As2 O2 S1 [C2] by r2SCAN+D3(BJ) => harmonic mean of the directional hole effective masses 0.940 m₀
F6 Ge1 Na1 Tl1 [F-43m] by PBEsol (remark: doubtful) => harmonic mean of the directional hole effective masses 1.591 m₀